Within PBEsol, ZnCd6MgS8 (P-42m) (at 4 GPa) is found to have a volume of 22.5 A^3/atom.